{"compound": "NaCaTa₂N₄", "space_group": "P2/m, no. 10", "method": "BEEF-vdW", "remark": "doubtful: it includes the strain energy of another functional's geometry", "mixing energy relative to CaTaN₂ and NaTaN₂ in the R3̄m structure [meV atom⁻¹]": -8.488}